{"formula": "La2Ru2Ir2AsP3", "sg": "C2", "xc": "OFR2", "remark": "doubtful: it includes the strain energy of another functional's geometry", "energy of mixing from LaRuIrAs2 and LaRuIrP2 in the I-4m2 structure [meV/atom]": -1.952}
{"formula": "La2Ru2Ir2As3P", "sg": "C2", "xc": "OFR2", "remark": "doubtful: it includes the strain energy of another functional's geometry", "energy of mixing from LaRuIrAs2 and LaRuIrP2 in the I-4m2 structure [meV/atom]": -2.146}